First-principles data

## tantalum disilicide (TaSi2) (space group P3_212, no. 153), molybdenum substituting for silicon (MoSi), 1 in every 18 substituted
mBEEF results
N(E) within ~0.4 eV of E_F: 0.338 states/eV per atom

## HfTa2AlC2 (space group P6_3/mmc, no. 194)
PBEsol results
N(E) within ~0.4 eV of E_F: 0.279 states/eV per atom

## Ti5Ta3N4 (space group P4mm, no. 99), carbon substituting for nitrogen (CN) (site 4 of 4), 1 in every 16 substituted
r2SCAN results
remark: doubtful: the cells may differ in a second way, such as a distortion that only some of them made, so their differences needn't come from the stated change
N(E) within ~0.4 eV of E_F: 0.508 states/eV per atom

## CaAl3Ge (space group P1), neutral Al-on-Ge antisite, 25-atom cell
HSE06 results
N(E) within ~0.4 eV of E_F: 0.344 states/eV per atom

## LaRh2Cu4 (space group I4/mmm, no. 139)
MS1 results
N(E) within ~0.4 eV of E_F: 0.741 states/eV per atom

## V16SiC4 (space group C2/m, no. 12), neutral missing vanadium atom (Va_V) (site 3 of 6), supercell of 42 atoms
BLYP results
N(E) within ~0.4 eV of E_F: 0.832 states/eV per atom

## palladium silicide (Pd2Si) (space group P31m, no. 157), arsenic substituting for palladium (AsPd) (4-fold site), 1 in every 18 substituted
PBEsol results
N(E) within ~0.4 eV of E_F: 0.221 states/eV per atom

## Hf6CN (space group P-31c, no. 163)
r2SCAN results
N(E) within ~0.4 eV of E_F: 0.668 states/eV per atom

## Zr2Cu2P3 (space group P-1), As substituting for P (next to 4 Cu and 3 Zr), 1 in 12
GAM results
N(E) within ~0.4 eV of E_F: 0.379 states/eV per atom

## Zr4InGeN2 (space group P-6m2, no. 187), neutral germanium antisite on the indium site (GeIn), supercell of 32 atoms
r2SCAN+D3(BJ) results
N(E) within ~0.4 eV of E_F: 0.423 states/eV per atom

## HfPdGe (space group P31m, no. 157), antimony substituting for germanium (SbGe) (next to 6 Hf and 3 Pd), 1 in every 9 substituted
r2SCAN+SOC results
N(E) within ~0.4 eV of E_F: 0.316 states/eV per atom

## La2RuAgC (space group P4/mmm, no. 123), magnesium substituting for silver (MgAg), 1 in every 6 substituted
r2SCAN+SOC results
N(E) within ~0.4 eV of E_F: 0.496 states/eV per atom

## Ca2IrRh3 (space group R-3m), Mn substituting for Ir, 1 in 4
PBEsol results
N(E) within ~0.4 eV of E_F: 0.955 states/eV per atom
spin polarization near E_F: 0.52 %
total magnetic moment per cell: 4.607 Bohr magnetons
maximum site-projected spin moment: 3.362 Bohr magnetons

## TiMo6Al (space group C2/m, no. 12), neutral missing molybdenum atom (VMo) (next to 1 Al, 10 Mo and 3 Ti), supercell of 24 atoms
r2SCAN+D3(BJ)-ATM results
N(E) within ~0.4 eV of E_F: 0.804 states/eV per atom

## Ca3Mg2Al (space group P2/m, no. 10), neutral missing magnesium atom (VMg) (next to 8 Ca and 6 Mg), supercell of 48 atoms
rev-vdW-DF2 results
N(E) within ~0.4 eV of E_F: 0.665 states/eV per atom

## SrPt5Sb (space group P-1, no. 2)
PBEsol results
N(E) within ~0.4 eV of E_F: 0.622 states/eV per atom

## TlAuSe (space group C2/m, no. 12), antimony substituting for selenium (SbSe), 1 in every 12 substituted
WC results
N(E) within ~0.4 eV of E_F: 0.149 states/eV per atom

## Sr3Cu9Al2 (space group C2/m)
r2SCAN results
N(E) within ~0.4 eV of E_F: 0.423 states/eV per atom

## Rh2CuAl8 (space group C2/m), Ge substituting for Al (13-fold site), 1 in 24
HSE06 results
N(E) within ~0.4 eV of E_F: 0.218 states/eV per atom

## La2PoTe (space group P4/mmm, no. 123)
TM results
N(E) within ~0.4 eV of E_F: 0.655 states/eV per atom
mixing energy relative to LaPo and LaTe in the Fm-3m structure: 7.576 meV/atom

## Pt4SSe2Te5 (space group P3m1, no. 156)
HSE12s results
N(E) within ~0.4 eV of E_F: 0.273 states/eV per atom

## Ti2VGe2 (space group P4/mbm, no. 127), neutral titanium antisite on the germanium site (Ti_Ge), supercell of 30 atoms
HSE06 results
N(E) within ~0.4 eV of E_F: 0.460 states/eV per atom

## ordered InAs0.4Sb0.6 (space group C2/m, no. 12), neutral missing antimony atom (VSb) (site 1 of 2), supercell of 30 atoms
LDA results
N(E) within ~0.4 eV of E_F: 0.466 states/eV per atom

## Ca4Ti4O11 (space group Pm, no. 6)
PBEsol results
N(E) within ~0.4 eV of E_F: 0.312 states/eV per atom
spin polarization near E_F: -1.57 %
maximum site-projected spin moment: 0.040 Bohr magnetons

## CaNiAgGe (space group P4/nmm)
PBEsol results
N(E) within ~0.4 eV of E_F: 0.598 states/eV per atom

## Hf2Zr2MoC5 (space group R3m, no. 160), neutral missing zirconium atom (VZr) (site 2 of 2), supercell of 30 atoms
MS-B86bl results
N(E) within ~0.4 eV of E_F: 0.389 states/eV per atom

## Hf2TiPd2Ni2Sb4 (space group P1, no. 1), cobalt substituting for nickel (CoNi) (site 1 of 2), 1 in every 6 substituted
r2SCAN results
N(E) within ~0.4 eV of E_F: 0.365 states/eV per atom

## SnGePbSi5 (space group Cm)
PBEsol results
N(E) within ~0.4 eV of E_F: 0.111 states/eV per atom

## Ca2Pd3Au (space group R-3m, no. 166), neutral calcium antisite on the gold site (CaAu), supercell of 24 atoms
HSE12s results
N(E) within ~0.4 eV of E_F: 0.294 states/eV per atom

## Sc4IrPd3 (space group P4/mmm, no. 123)
PBEsol results
N(E) within ~0.4 eV of E_F: 0.671 states/eV per atom

## Ta2WN3 (space group P3, no. 143), titanium substituting for tungsten (TiW), 1 in every 6 substituted
PBEsol results
N(E) within ~0.4 eV of E_F: 0.327 states/eV per atom

## Sc3HfAl8 (space group Cm, no. 8)
r2SCAN+D3(BJ)+SOC results
N(E) within ~0.4 eV of E_F: 0.443 states/eV per atom